Simulation summary

the gas-phase reaction SiCl(CH3)3 + Si(OH)(CH3)(OSiH3)2 → Si(CH3)(OSiH3)2(OSi(CH3)3) + HCl (second reactant: a molecular model of a silanol beside a methyl; surface modeled: a low-k organosilicate) was studied in r²SCAN-D4//ωB97X-D3(BJ) (remark: not checked against measurements), where its H(TS) − H(separated reactants) at 298 K on the singlet (S = 0) surface equals 95.3 kJ/mol.